First-principles data

We ran DFT (PBEsol) on Cd2Zn4Se3S3 [P1] and found that its CBM effective mass is 0.11 m_0.
When Au3Cu3P2S8 [P1] is calculated with PBEsol+D3, the CBM effective mass is 0.78 m_0.
When LiNa2SbSe4 [I-4, #82] (on the lattice of Na2LiPSe4) is calculated with WC, the CBM effective mass is 0.66 m_0.
We ran DFT (r2SCAN) on Cl3H4NSn [R3, #146] (on the lattice of H4SnNBr3) and found that its CBM effective mass is 1.16 m_0.
We ran r2SCAN+rVV10 on SSeSnZn [P63mc, #186] (+0.5% biaxial strain in the (0001) plane) and found that its CBM effective mass is 0.43 m_0.
We ran r2SCAN+D3(BJ) on PbBeZn2Te4 (lead beryllium zinc telluride) [P3m1, #156] and found that its CBM effective mass is 0.76 m_0.
We ran hybrid DFT (HSE06) on wurtzite-derived beryllium silicon nitride (+1.5% biaxial strain in the (001) plane, other dimensions held) and found that its CBM effective mass is 0.46 m_0.
We ran DFT (r2SCAN) on Cd2Sn3O8 [C2/m] and found that its CBM effective mass is 0.24 m_0.
When magnesium telluride (MgTe) [F-43m, #216] (at 1.5 GPa) is calculated with DFT (r2SCAN), the CBM effective mass is 0.37 m_0.
When B6NP5 [Pmm2, #25] (-1.5% biaxial strain in the (001) plane) is calculated with DFT (PBEsol), the CBM effective mass is 0.39 m_0.
When Cs2ScI5 (cesium scandium iodide) [P4/mmm, #123] (+1.5% uniaxial strain along [001], other dimensions held) is calculated with LAK (remark: doubtful), the CBM effective mass is 2.87 m_0.
When Br4Sb4Se3Te [P3m1, #156] is calculated with r2SCAN+D4, the CBM effective mass is 0.32 m_0.
When CF2OS [P21/c, #14] (-2.25% biaxial strain in the (010) plane, other dimensions held) is calculated with r2SCAN+D3(BJ), the CBM effective mass is 3.24 m_0.
We ran DFT (r2SCAN) on SrPbNb4O12 (strontium lead niobium oxide) [P2/m, #10] and found that its CBM effective mass is 0.86 m_0.
When ordered Ga0.2Al0.8P0.8As0.2 [R3m, #160] is calculated with DFT (PBEsol), the CBM effective mass is 0.32 m_0.
When YSc3In2N6 [Amm2] (-3.6% biaxial strain in the (001) plane) is calculated with DFT (PBEsol) (remark: doubtful), the CBM effective mass is 0.30 m_0.
We ran TASK on PbB2Se4 [I422] (remark: doubtful) and found that its CBM effective mass is 0.68 m_0.
We ran SG4 on CsVN2 (cesium vanadium nitride) [Fd-3m, #227] and found that its CBM effective mass is 0.21 m_0.
When C18H16S2 [P21/c] (at 1.5 GPa) is calculated with TASK, the CBM effective mass is 2.76 m_0.
We ran r2SCAN+D3(BJ)-ATM on C3H6N8 [P-1, #2] (at 4 GPa) and found that its CBM effective mass is 4.51 m_0.
We ran r2SCAN+D3(BJ) on C8H2F4O4 [C2/m, #12] (at 4.5 GPa) and found that its CBM effective mass is 3.00 m_0.
We ran DFT (r2SCAN) on M-Nb2O5 [I4/mmm] (+2% uniaxial strain along [110]) and found that its CBM effective mass is 0.60 m_0. As measured, Nb2O5 (α) has an electron mass of 4 m_e (oxygen-deficient, n-type, Seebeck effect).
We ran DFT (PBEsol) on Ga2SSe2 [C2/m, #12] (on the lattice of Sc2SSe2) and found that its CBM effective mass is 0.39 m_0.
When alpha-stannous selenide (+2.25% shear strain between [010] and [001]) is calculated with GLLB-SC, the CBM effective mass is 0.22 m_0.